## scandium(III) sulfide (Sc2S3) in C2/m
r2SCAN + SOC results
intrinsic carrier concentration n_i at T = 600 K: 3e+14 cm^-3
intrinsic carrier concentration n_i at T = 900 K: 4.3e+16 cm^-3

## Al2MnSe2S2 in C2
r2SCAN and HSE06 results
stiffness matrix element C44: 34.1 GPa
stiffness matrix element C55: 16.2 GPa
stiffness matrix element C66: 33.8 GPa
stiffness matrix element C15: -2.5 GPa
stiffness matrix element C25: -0.3 GPa
stiffness matrix element C35: 2.1 GPa